Crystal  Case  Theory  Remark  Shift of the vacuum level by the adsorbate (relative to the adsorbate-free surface) [eV]
low-cristobalite SiO2 (101) facet terminated by single silanols at 4.9/nm²  adsorbed product of the step O-ZrCl3* + NH3 → O-ZrCl2(NH2)* + HCl (earlier: ZrCl4 binds at O-H and loses Cl as HCl), coverage 0.61 per nm²  r2SCAN on r2SCAN+rVV10 geometries  the product may have lower forms  0.16